First-principles data

LaCaNO [R3m, no. 160] / PBEsol / elastic constant C33 183.6 GPa / elastic constant C44 55.98 GPa / Poisson's ratio (Hill average) 0.274 / longitudinal speed of sound in a polycrystal 5.968 km/s / transverse speed of sound in a polycrystal 3.329 km/s / elastic Debye temperature 436.3 K
ordered Cd$_{0.25}$Mg$_{0.75}$Se [R$\bar{3}$m, no. 166] / PBEsol / lowest optical phonon at the zone centre (negative if imaginary) 62.64 cm⁻¹ / mean electronic relative permittivity 7.716 / long-wavelength refractive index (mean over directions) 2.778 / birefringence (extraordinary less ordinary index) -0.011
Ga2AlBP4 [P-42m] / evGW@r2SCAN / calculated smallest direct gap 2.132 eV
RhAl3 [Cmcm], on the lattice of AgAl3 / HSE06 / calculated band gap 0.00 eV